Compound & Symmetry & Case & Functional & Remark & Result \\
\hline
WGeSi & I4mm & - & PBE & - & density of states within about 0.2 eV of the Fermi level 0.174 states/eV per atom; mean Fermi velocity 4.790 10⁵ m/s \\
palladium ditelluride & - & 2D form, +2% biaxial strain in its plane & optB88-vdW & doubtful & mean electron effective mass 1.30 m_e \\